Formula & System & Functional & Frequency below which heat is carried in 100 nm grains (50%) [cm-1] & Frequency below which heat is carried in 100 nm grains (90%) [cm-1] \\
\hline
half-Heusler HfCoSb & for T = 600 K & r2SCAN meta-GGA & 96 & 172 \\